First-principles data

Q: What does DFT (PBEsol) give for WN (P63mc)?
A: The DOS within ~0.2 eV of EF is 0.669 states/eV per atom and the average vF is 4.005 10⁵ m/s.

Task: estimate the PBE+D3(BJ) result for hexagonal gallium(II) sulfide (under biaxial strain of +3% in the (0001) plane).
Answer: calculated bandgap energy 0.98 eV
Measurements on unstrained GaS (P63/mmc) find a band gap of 2.5 eV.

Q: What does HSE06@PBE give for CsLi3S2 (P-3m1, trigonal) (under biaxial strain of +2% in the (0001) plane)?
A: The calculated bandgap energy is 3.53 eV.

Q: What does DFT (PBEsol) give for InBGe (P6_3/mmc, hexagonal)?
A: The V/N is 18.3 Å³/atom.

Q: What does DFT (PBE) give for WMoCo6 (P-6m2, hexagonal) (uniaxial [11-20] strain of +2%)?
A: The ⟨ε⊥⟩ is -0.525 %.

Q: What does HSE06@PBE give for LiAgH2O2 (Pma2, orthorhombic)?
A: The calculated direct band gap is 3.394 eV.

Q: What does DFT (PBE) give for ScH2 (scandium dihydride) (Fm-3m, cubic) (using the TiH2 cell parameters)?
A: The average nearest-neighbor distance ⟨dNN⟩ is 1.915 Å and the average of the 8 shortest interatomic distances from the Sc site is 1.915 Å.

Q: What does DFT (PBE) give for IrPt (C2/m, monoclinic) (at a pressure of 2 GPa)?
A: The V/N is 15.0 Å³/atom.